transition-state theory on HSE06-D3(BJ)//r²SCAN+rVV10 run on non-crystalline HfO₂ with 6.7 surface OH groups per square nanometer, HfCl4 adsorbed on a full inhibitor layer of butyltrihydroxysilane (bound by Si(nBu)(OH)3 + OH* → SiC4H11O3* + H2O; 4.2 per nm²), less one molecule per cell,, 10 Pa gas pressure, 1.19 nm² cell (remark: not checked against measurements; one patch of a glass that a learned potential made; the reference layer relaxed to a lower form; with estimated vibrations) finished: common logarithm of the fraction of sites occupied by the intact molecule at equilibrium at 250 °C, disregarding reactions = 0.0
transition-state theory on optB88-vdW//r²SCAN+rVV10 run on bare TiN(100) surface, Co(CO)3(NO) adsorbed, 10 Pa gas pressure, 1.16 nm² cell (remark: not checked against measurements; its electronic state is in doubt; the adsorbed molecule has a nearly broken bond) finished: common logarithm of the fraction of sites occupied by the intact molecule at equilibrium at 250 °C, disregarding reactions = 0.0
transition-state theory on optB88-vdW//r²SCAN+rVV10 run on bare Ru(0001), bis(cyclopentadienyl)cobalt adsorbed on a full inhibitor layer of bis(dimethylamino)dimethylsilane (bound by SiMe2(NMe2)2 → SiC6H17N2* + ½ H2; 1.9 per nm²), less one molecule per cell,, 1.57 nm² cell, gas at 10 Pa (remark: not checked against measurements; with estimated vibrations) finished: common logarithm of the fraction of sites occupied by the intact molecule at equilibrium at 250 °C, disregarding reactions = -3.0
transition-state theory on r²SCAN+rVV10 run on (2×1)-O/W(110) with 1/2 ML of O at 3-fold sites, tricarbonyl(trimethylenemethane)ruthenium adsorbed on a full inhibitor layer of (dimethylamino)trimethylsilane (bound by SiMe3(NMe2) → SiC3H9* + C2H6N*; 1.2 per nm²), less one molecule per cell,, 10 Pa gas pressure, 1.70 nm² cell (remark: not checked against measurements; with estimated vibrations) finished: common logarithm of the fraction of sites occupied by the intact molecule at equilibrium at 250 °C, disregarding reactions = -6.8
transition-state theory on HSE06-D3(BJ)//r²SCAN+rVV10 run on non-crystalline SiO₂ with 4.1 surface OH groups per square nanometer, trihydrido(trimethylamine)aluminium adsorbed on a full inhibitor layer of (dimethylamino)trimethylsilane (bound by SiMe3(NMe2) + H* → SiC3H9* + C2H7N; 2.8 per nm²), less one molecule per cell,, 10 Pa gas pressure, 1.45 nm² cell (remark: not checked against measurements; one patch of a glass that a learned potential made; the slab has a lower form; with estimated vibrations) finished: common logarithm of the fraction of sites occupied by the intact molecule at equilibrium at 250 °C, disregarding reactions = -6.5
transition-state theory on r²SCAN+rVV10 run on bare (110) face of copper, HfCl4 adsorbed on a full inhibitor layer of aniline (bound by aniline → C6H6N* + ½ H2; 3.7 per nm²), less one molecule per cell,, 10 Pa gas pressure, 1.08 nm² cell (remark: not checked against measurements; with estimated vibrations) finished: common logarithm of the fraction of sites occupied by the intact molecule at equilibrium at 250 °C, disregarding reactions = 0.0